Calculated properties

Calculations on the reaction Ru(C5H5)* + H2 → RuH* + CpH on methylated amorphous SiO2 (a model of SiOCH), with 2.8 Si-CH3 and 1.4 OH per nm², carrying the product of O-H* + RuCp2 → O-Ru(C5H5)* + CpH (1.45 nm² cell, gas at 10 Pa) with transition-state theory on optB88-vdW//r2SCAN+rVV10 (remark: not checked against measurements; a lower path may exist; a spin crossing wasn't calculated; its electronic state is in doubt; one patch of a glass that a learned potential made; the slab may have a lower form; with estimated vibrations) yield an Arrhenius activation energy for reaction from the adsorbed state (250 °C) of 1.35 eV, a log10(k/s⁻¹) from the adsorbed state at 250 °C of 0.2, a log10 of the reverse rate constant in s⁻¹ at 250 °C of 3.6 and a log10 of forward reaction events per site per second at 250 °C, disregarding the reverse reaction of -7.5.
With DFT (r2SCAN), we obtain for interstitial O in amorphous InGaZnO4 (cooled at 270 K/ps) (at a site where it rests at charge 0 as a peroxide ion, with O bonded to Zn at 1.91 Å, Ga at 2.05 Å, and O bonded to Ga at 1.98 Å, Zn at 1.99 Å, Fermi level at the conduction band minimum, against ½O2) (remark: a learned potential made the glass; not checked against measurements, and a related check on crystals missed; one site in one model) a defect formation energy E^f[X^q] for q = 0 of 0.68 eV and a defect formation energy E^f[X^q] for q = -2 of -1.06 eV.
With optB88-vdW//rev-vdW-DF2, we obtain for the surface reaction C₆H₆(ads) + O(ads) → cyclo[CCHCHCHCHCH](ads) + OH(ads) on Ru(0001) (remark: the same calculation in rev-vdW-DF2 missed its lab check) an E_a relative to separately adsorbed reactants of 1.88 eV.
With hybrid DFT (HSE06), we obtain for an N vacancy near the interface of Si4O5N2 on Si(001) (1.7 Å into the amorphous Si4O5N2 from interface 1, at a site bonded to 3 Si, Fermi level at the VBM of Si, against N2 molecules) (remark: one site in one model; not converged with the cell's size; not checked against measurements) an E^f (q = -1) of 5.11 eV.
With rev-vdW-DF2, we obtain for the band of the Al-O stretch of OH bonded to two Al (mixed with the bend of OH bonded to two Al; 2 modes per cell) at the reacting site after the step O-H* + O-MoF5* → (O)2MoF4* + HF (earlier: MoF6 binds at O-H and loses F as HF) on hydroxylated α-Al₂O₃(0001) surface with 15.3 bridging OH groups per nm² (supercell cross-section 1.4 nm²) (remark: not checked against measurements; the product may have lower forms; less sure, as it couples to atoms that were held) an IR intensity per cell with the field normal to the surface of 13 km/mol.
Calculations on the aluminum nitride AlN [No. 186] (WZ, hydrostatic tensile loading) with DFT (r2SCAN) yield a shortest interatomic distance d(Al–N) at the highest stress for pairs that were neighbours before straining of 2.13 Å and a largest separation of initially neighbouring aluminum and nitrogen atoms at the highest stress reached of 2.19 Å.
With PBE0-D3(BJ)//ωB97X-D3(BJ), we obtain for the gas-phase ligand exchange IrCp(CO)2 + AlH3 → IrH(CO)2 + AlH2Cp (remark: not checked against measurements; one step's saddle wasn't found in DFT) a relative enthalpy ΔH of the singlet TS in step 1 of 2 at 298 K (separated reactants as zero) of 28.8 kJ/mol.
Calculations on Ga-doped polar orthorhombic ZrO₂ (Pca2₁) with Ga on 6.25% of cation sites and charge-compensating vacancies on 1.56% of O sites (σ = 0, Zr₃₀Ga₂O₆₃ SQS (one configuration), homogeneous P reversal through Pbcm, O anions traversing the metal planes) with DFT (r2SCAN) (remark: the same calculation in r2SCAN+rVV10 missed its lab check; real films switch at far lower fields) yield a forward-switching intrinsic E_c, from the steepest gradient of the energy–polarization path of 15.4 MV/cm and an intrinsic coercive field for backward switching, from the steepest slope of the energy path of 13.2 MV/cm.
With HSE06 at r2SCAN's lattice, we obtain for the C_{O}-Sr_{Hf} complex in monoclinic HfO₂ (charge +2, at a 3-fold site of O, C1 symmetry, local vibrational mode: the 3rd highest of 3, mostly of atoms other than the defect's C) (remark: its lab check passed, but had no case like this; may lie within the host's longitudinal optical band) a harmonic vibrational frequency of 869 cm⁻¹.
With rev-vdW-DF2//r2SCAN+rVV10, we obtain for the reaction 1/2 H2(g) → H(surface) on initially bare bixbyite In2O3(111), after adsorbing 20.3 H per nm² (1.78 nm² cell) (remark: not checked against measurements; a rebuilt layer, which a real surface needn't reach; electrons probably enter the slab's conduction band, so it's sensitive to the cell and method) an average ΔE of reaction over the coverage range from zero to the present coverage of -0.05 eV and a mean energy of reaction for raising the coverage from 13.5 per nm² to this value of 0.10 eV.
Calculations on HfCl₄/GaAs(110), clean surface (molecular adsorption, coverage 0.74 nm⁻²) with r2SCAN+rVV10 (remark: this method missed its lab check) yield an adsorbate binding energy E_b (more negative = stronger binding) of -1.18 eV.
With rev-vdW-DF2, we obtain for W_Mo in MoSi₂(10-11) (hexagonal, Si termination, site depth 2.4 Å) (remark: this method missed its lab check on pure metals) a formation energy of substitutional W on the Mo site (referenced to the elemental solids) of 0.52 eV and a segregation energy ΔE_seg referenced to a like site 4.6 Å beneath the surface (negative values favour this site) of 0.03 eV.
Calculations on t-Hf₀.₇₅Zr₀.₂₅O₂:Al (P42/nmc) with 12.5% Al on the cation sublattice and 3.12% charge-compensating V_O on the O sublattice (zero stress, one Hf₂₁Zr₇Al₄O₆₂ special quasirandom structure (SQS)) with DFT (r2SCAN) (remark: not checked against measurements; the tetragonal cell is distorted, and is tetragonal only on average) yield a shortest pseudocubic lattice parameter of 5.050 Å, an intermediate pseudo-cubic cell parameter of 5.053 Å and a longest cell edge in the pseudocubic setting of 5.190 Å.
With DFT-LDA, we obtain for rutile TiO2 with 1 Hf for Ti in 8 formula units ((101) film clamped to the lattice of MoO2, space group P1, the ideal rutile cell's axes, single domain at 0 K and fixed strain) (remark: the same calculation in r2SCAN+rVV10 missed its lab check; for one orientation of the dopants; the cell is polar, so this may be a frozen ferroelectric's response; undoped rutile TiO2 comes out much too soft) a relative permittivity normal to the film between −1 and +1 MV/cm of 154, a through-thickness polarization induced by a 1 MV/cm field (polarity with the weaker response) of 13.01 μC/cm² and a dielectric energy storage density under 1 MV/cm perpendicular to the film for the stiffer field sign of 6.41 J/cm³.
With DFT (r2SCAN), we obtain for the N_{C}-v_{C} complex in diamond (C) (most favourable atomic arrangement for each defect charge) a (0/-) defect level above the top of the valence band of 2.14 eV, a ∂(ε(0/-1) − E_VBM)/∂P of -1 meV/GPa and a pressure derivative of the (0/-1) level depth below the conduction-band minimum of 6 meV/GPa.
Calculations on gaseous GeH3(OMe) (name: methoxygermane) with binary-encounter-Bethe (BEB) theory on Hartree-Fock orbitals with an ωB97M-V threshold (remark: not checked against measurements) yield a 12 eV total electron ionisation (EI) cross-section of 0.196 Å², a 15 eV total electron ionisation (EI) cross-section of 0.979 Å², a 20 eV total electron ionisation (EI) cross-section of 2.81 Å², a 30 eV total electron ionisation (EI) cross-section of 5.72 Å², a 50 eV total electron ionisation (EI) cross-section of 8.08 Å² and a 70 eV total electron ionisation (EI) cross-section of 8.59 Å².